Ni_{Zr} in m-O₂Zr (charge +1, spin 1/2, about C1 symmetry, nucleus: Zr with 7 O at 2.03 to 2.47 Å, 2.47 Å from the atom with the most spin) was studied in PBEsol on HSE06 geometries (remark: not checked against measurements; a lower, rearranged state exists), where its quadrupole coupling eQVzz/h of ⁹¹Zr equals -46.9 MHz.